First-principles data

rock-salt zirconium(III) nitride (Fm-3m), point defect Hᵢ[0], 32 atoms per supercell by DFT (r2SCAN) → DOS near EF (about ±0.4 eV) 0.303 states/eV per atom
Nb₄TaC₃N₂ (Amm2) by DFT (LDA) (remark: doubtful: it includes the strain energy of another functional's geometry) → alloy formation enthalpy from the Amm2 parent compounds Nb₄TaN₅ and Nb₄TaC₅ -28.43 meV/atom